DFT results

| Compound | Space group | Functional | Remark | E_form [eV atom⁻¹] |
|---|---|---|---|---|
| Hf6Sn2As | P-62m | r²SCAN | - | -0.58 |
| HfTiNbSn | P4mm | PET-MAD-S 1.6 (machine-learned potential) | - | -0.24 |
| MgIrRuFeC | Pmmm | LDA | not the ground state; doubtful | -0.04 |
| IrW3 | Pm-3n | r²SCAN | - | -0.01 |